* BBa2Ir (space group #14): DFT-PBE ΔE_f -0.3 eV atom⁻¹
* AgBiP2S6 (space group P312): DFT-HSE06 ΔE_f -0.3 eV atom⁻¹
* Zr5Bi3As (space group P63/mcm): DFT-r2SCAN magnetic moment per atom 0.0 μ_B/atom
* Co3NiZr5 (space group #107): DFT-r2SCAN (remark: the magnetic order is undecided) magnetic moment per atom 0.3 μ_B/atom
* MgMo3N5Zn (space group #156): PBEsol, at 300 K with vibrations mean atomic volume at T = 300 K from the PBEsol functional with lattice vibrations 9.78 Å3/atom
* CsPb3Sn2 (space group #164): r²SCAN+rVV10, from the optical spectrum Drude plasma energy ħω_p 5.08 eV
* AsCsS2 (space group #12): DFT-HSE06 magnetic moment per atom 0.0 μ_B/atom
* Br6GePb2 (space group #162): rev-vdW-DF2 volume per atom 34 Å3/atom
* B2NdOsRh (space group #43): DFT-r2SCAN (remark: 4f levels left out) computed E_gap 0.0 eV
* ThY3Zn4 (space group #229): DFT-r2SCAN ΔE_f -0.3 eV atom⁻¹
* CLu2Sn (space group #194): DFT-PBEsol magnetic moment per atom 0.0 μ_B/atom
* Al2SiW9 (space group #71): DFT-r2SCAN ΔE_f 0.2 eV atom⁻¹
* B2NTi2 (space group #187): DFT-r2SCAN volume per atom 9 Å3/atom
* PbS2Ta (space group #194): r²SCAN+rVV10, for the best-conducting or the mean polarisation (remark: above a zero of ε1 at 1.87 eV that is too damped to count) lowest plasmon excitation energy (polarization-averaged or polarized along the best-conducting direction) 18.98 eV
* Na4TiO4 (sodium orthotitanate) (space group #63): r²SCAN+rVV10 magnetic moment per atom 0.0 μ_B/atom
* BePdS2 (space group #131): r²SCAN, from the elastic constants v_L (polycrystal) 5.78 km/s, v_t (polycrystal) 2.79 km/s, Debye temperature θ_D calculated from elastic constants 361 K